BaCaTi$_2$O$_6$ (No. 123) by r²SCAN+D3(BJ)-ATM → average volume per atom 12.0 Å^3/atom